Calculated properties

clean (101̄0) surface of GaN, surface Ga atom (bonded to 3 N, and to F of the adsorbate; 0.1 Å below the adsorbate-free surface's top heavy atom) beside intact adsorbed BF3, surface coverage 1.01 nm⁻²; r2SCAN ΔSCF on r2SCAN+rVV10 geometries (remark: its lab check passed, but had no case like this; partly dissociated, with a bond stretched by over 18%; its calibration, in a metal, may not carry over); core-level Ga 2p3/2 binding energy (from the vacuum level of the adsorbate-free surface, calibrated to one measured line): 1122.03 eV